compound  symmetry  system  theory  remark  E_form [eV]
Ru2RhAl3  P-3m1  V(Al)^0 defect (next to 2 Rh and 6 Ru), 36 atoms per supercell, pure elements as reference  DFT-PBEsol  -  4.58
ordered Ni7Ga0.5Al0.5  P4/mmm  V(Ni)^0 defect (site 4 of 5), 32 atoms per supercell, pure elements as reference  DFT-r2SCAN  -  1.71
TiPt6In  P4/mmm  V(In)^0 defect, 32 atoms per supercell, pure elements as reference  MACE-MPA-0 (machine-learned potential)  -  2.27
SrAgCuGe2  I-4m2  V(Sr)^0 defect, 25 atoms per supercell, pure elements as reference  optB86b-vdW  doubtful: it includes the strain energy of another functional's geometry  3.89
MgPb3Sn2Se6  P3m1  V(Sn)^0 defect (site 1 of 2), 36 atoms per supercell, pure elements as reference  DFT-r2SCAN  doubtful  0.93
InGa7P2As6  Cmm2  V(As)^0 defect (site 2 of 3), 32 atoms per supercell, pure elements as reference  DFT-r2SCAN  -  2.98
Ti2CrTa3C6  C2/m  Cr(Ta)^0 defect (site 1 of 2), 24 atoms per supercell, pure elements as reference  DFT-PBEsol  -  2.02
MgAg2GeTe4  I-42m  Mg(Ag)^0 defect, 32 atoms per supercell, pure elements as reference  DFT-PBEsol  -  -1.12
Ag5InF8  I-4  neutral Ag vacancy (4-fold site), 28-atom cell, from the pure elements  DFT-PBEsol  -  0.58
YPdTl  P31m  Y(Pd)^0 defect (next to 3 Tl and 6 Y), 27 atoms per supercell, pure elements as reference  DFT-PBEsol  -  2.89
FrLiMgTe2  I-4m2  V(Mg)^0 defect, 25 atoms per supercell, pure elements as reference  DFT-PBEsol  -  3.92
Ag4Zn2Al  Cmmm  neutral Zn-on-Al antisite, 28-atom cell, from the pure elements  DFT-PBEsol  -  0.23
LiO2  P21/c  neutral O vacancy (4-fold site), 24-atom cell, O-rich  DFT-PBEsol  -  1.12
Au4In3Sn2Sb  P3m1  V(Sn)^0 defect (4-fold site), 30 atoms per supercell, pure elements as reference  PET-OMAD-S (machine-learned potential)  -  1.00
NaBa3Ta2O9  P-3m1  neutral Ba vacancy (site 2 of 2), 45-atom cell, from the pure elements  SevenNet-l3i5 (machine-learned potential)  -  8.40
NbCl2I2  Immm  I(Cl)^0 defect, 40 atoms per supercell, pure elements as reference  HSE06+D3(BJ)  doubtful: it includes the strain energy of another functional's geometry  0.84
BaScAuS3  P2_1/m  V(Au)^0 defect, 48 atoms per supercell, pure elements as reference  DFT-PBEsol  -  -0.11
Ga6P4AsSb  Pm  neutral Sb-on-Ga antisite (site 1 of 6), 24-atom cell, from the pure elements  DFT (LDA)  doubtful  2.39
K2IrF6 (potassium hexafluoroiridate(IV))  P-3m1  H(i)^0 defect, 27 atoms per supercell, pure elements as reference  DFT-HSE06  doubtful: it includes the strain energy of another functional's geometry  -0.07
CoNi6Sb  P4/mmm  V(Ni)^0 defect (next to 8 Ni and 4 Sb), 32 atoms per supercell, pure elements as reference  DFT-r2SCAN  -  0.27
Pt5Cu4  P1  V(Pt)^0 defect (site 5 of 5), 36-site supercell, μ_Pt at the Pt-rich limit  DFT-HSE06  doubtful: it includes the strain energy of another functional's geometry  1.59
Ga8N7P  Cm  neutral Ga vacancy (site 2 of 6), 32-atom cell, from the pure elements  DFT-PBEsol  doubtful  3.67
Hf4Nb2Al3C3  C2/c  neutral C vacancy (site 2 of 2), 24-atom cell, from the pure elements  optB88-vdW  doubtful: it includes the strain energy of another functional's geometry  3.46
HfRu3C  Pm-3m  Hf(Ru)^0 defect, 40 atoms per supercell, pure elements as reference  SevenNet-l3i5 (machine-learned potential)  -  0.42
Ga3S4  I4_1/amd  H(i)^0 defect, 28-site supercell, μ_S at the S-rich limit  DFT-HSE06  doubtful: it includes the strain energy of another functional's geometry  0.48
MgCd2SeTe2  Cm  V(Se)^0 defect (next to 2 Cd and 2 Mg), 36 atoms per supercell, pure elements as reference  DFT-HSE06  -  3.65
Ru2PtCuAl2  Cmmm  V(Al)^0 defect, 24 atoms per supercell, pure elements as reference  r²SCAN+SOC  doubtful: it includes the strain energy of another functional's geometry  4.19
CsK2InCl6  R3  V(In)^0 defect, 40 atoms per supercell, pure elements as reference  DFT-r2SCAN  -  7.67
CdZn3Se3Te  R3m  neutral Zn vacancy, 32-atom cell, from the pure elements  r²SCAN+D4  -  3.23
WFe4Zn  F-43m  neutral Zn vacancy, 24-atom cell, from the pure elements  AM05  doubtful: it includes the strain energy of another functional's geometry  3.48
Hf2PtSe4Te2  -  Te(Se)^0 defect (site 2 of 4) in a sheet, 27 atoms per supercell, pure elements as reference  DFT-PBEsol  -  0.71
ZnSnO3 (zinc tin trioxide)  R32  H(i)^0 defect, 40 atoms per supercell, pure elements as reference  DFT (LDA)  doubtful: it includes the strain energy of another functional's geometry  0.39